First-principles data

[DFT-r2SCAN] MgN2Zn2 in C2/c: net magnetic moment μ = 0.00 μB/atom
[DFT-HSE06] Pb2CdTeO6 in P21/c: computed smallest direct gap = 3.35 eV
[DFT-r2SCAN] AlCu2 in P-62m: crystal density = 6.86 g/cm3, ΔE vs. competing phases = 66 meV per atom, cohesive energy per atom = 3.96 eV per atom, electronic density of states at the Fermi level N(EF) = 0.21 per eV per atom
[DFT-r2SCAN] Si: silicon with 1 Li and 1 H added, and 1 Si removed, in charge state −2, structure 03c713: relative energy (starting structure = 0) = -0.77 eV
[r2SCAN+D4] 1T-MoS2 in P-3m1: computed bandgap energy = 0.00 eV
[VASP (RPBE)] Pt3Sn on Ir/Re(0001) at 250 °C and +2% strain: lowest exchange energy Eex with the second layer = 0.97 eV, Ead of CO = -0.842 eV, C–O stretching frequency of atop CO = 2067 cm-1
[DFT-r2SCAN] BaIr2B2H in P4/mmm, (001) surface: surface energy γ = 0.42 J/m²
[PET-MAD corrected by r2SCAN+rVV10, by classical dynamics] AcAg2Cl6K in P-1, element: Ag, temperature: 600, vacancies: 0 (remark: an upper limit): logarithm of the silver tracer diffusion coefficient D* (or its upper limit) in the pristine crystal at 600 K = -5.17 log₁₀ of cm²/s, log σ_ion (or upper bound) for Ag in the ideal lattice from DFT-corrected MLIP MD at T = 600 K = -0.11 S/cm